First-principles data

Compound & Space group & Theory & E$_{form}$ [eV per atom] \\
\hline
thortveitite (Sc2Si2O7) & C2/m & r²SCAN & -3.44 \\